Crystal, Space group, Functional, Bulk elastic modulus [GPa]
monoclinic CaZnP, #12, N12, 65
tetragonal AgO, #131, HSE06 hybrid DFT, 117
SrAlO3, Pm-3m, MACE-MPA-0 (machine-learned potential), 137
orthorhombic RbKCdSi, #38, DFT (PBEsol), 17
tetragonal Mo10B4AsP, #97, DFT (PBEsol), 289
orthorhombic RbKCdSn, #38, DFT (PBEsol), 14
orthorhombic Pd3Ag2Sn, #65, DFT (PBEsol), 152
MgPdAuZn, F-43m, PET-OMat-S (machine-learned potential), 105
TaNb2HfO8, Pmmm, SevenNet-0 (machine-learned potential), 206
tetragonal CoPdNi2, #123, DFT (PBEsol), 223
cubic AgAu3GeSb3, #221, PET-OMat-S (machine-learned potential), 76
hexagonal CrNi5, #189, MEAM (force field), 186
MnPdPt3Zn3, Pmmm, PET-OMat-S (machine-learned potential), 161
SrHN, I4mm, PET-MAD-S 1.6+D3(BJ) (machine-learned potential), 62
LaIrRhAs2, P4/nmm, MACE-MPA-0 (machine-learned potential), 130
rhombohedral BaLaTe2, #166, MACE-MPA-0 (machine-learned potential), 42
ScNi2Al2, P4/nmm, SevenNet-0 (machine-learned potential), 110
rhombohedral ScIn2CrO6, #146, DFT (PBEsol), 182
cubic RhCoAl2, #225, DFT (PBEsol), 201
tetragonal ScZr4N5, #87, DFT (PBEsol), 260
orthorhombic CuTa2O6, #44, DFT (PBEsol), 169
rhombohedral Y4Rh2Au, #166, PET-MAD-S 1.6 (machine-learned potential), 76
In2Ga4Te3Se3, Cm, MACE-MPA-0+D3(BJ) (machine-learned potential), 27
monoclinic KRhSe2, #12, SOGGA, 60
Rb2K4SbBi, P-6m2, DFT-LDA, 14
tetragonal YMn2B2, #139, PET-OMat-S (machine-learned potential), 84
rhombohedral Sr2BiI, #166, DFT (PBEsol), 23
trigonal BaMg2P2O8, #147, DFT (PBEsol), 74
monoclinic In3PAs2, #6, DFT (PBEsol), 59
cubic ScZrIrAg, #216, DFT (PBEsol), 150
monoclinic Sc4Pb3Ge5, #8, DFT (PBEsol), 76
monoclinic AuCu5AgIn2, #8, r2SCAN meta-GGA, 124